Simulation summary

Formula; Space group; Functional; √⟨u²⟩ per Cartesian component for Y at 0 K [Å]; √⟨u²⟩ per Cartesian component for Cr at 0 K [Å]; √⟨u²⟩ per Cartesian component for O at 0 K [Å]
CrY3O6; R-3, no. 148; r²SCAN+U; 0.034; 0.036; 0.054